compound	space group	system	method	remark	result
AlB4NSb4	R3m, rhombohedral	at 5 GPa	SG4	doubtful: it relaxed to a cell whose proportions differ from the given one's by over 8%	DOS within ~0.2 eV of E_F 0.333 states/eV per atom
MnFe3Ni3	R3m	-	DFT (r2SCAN)	-	DOS within ~0.2 eV of E_F 0.889 states/eV per atom; spin polarization around the Fermi energy -64.53 %; largest on-site spin moment 3.374 μB
BaMg2Au2	I4/mmm, tetragonal	-	PBEsol+U+SOC	-	DOS within ~0.2 eV of E_F 0.480 states/eV per atom
VSe (vanadium monoselenide)	P63/mmc, hexagonal	-	DFT-PBEsol	not the ground state	DOS within ~0.2 eV of E_F 0.966 states/eV per atom; Fermi-surface average of v_F 2.248 10⁵ m/s; spin polarization around the Fermi energy 43.09 %; largest on-site spin moment 1.815 μB
BaPdSn2	Cmcm	-	HSEsol	-	DOS within ~0.2 eV of E_F 0.409 states/eV per atom
ZnMoO3	R3c, rhombohedral	-	optB86b-vdW+U	-	DOS within ~0.2 eV of E_F 0.515 states/eV per atom
Hf4B2GeZn	P-6m2, hexagonal	using the Hf4C2GeZn cell parameters	optB88-vdW	-	DOS within ~0.2 eV of E_F 0.561 states/eV per atom
Sc4SSe5	C2/m, monoclinic	+2.4% axial strain along [100] at fixed cross-section	N12	doubtful: the average over energy may be far from the value at the Fermi level itself, and can even change the other way	DOS within ~0.2 eV of E_F 0.136 states/eV per atom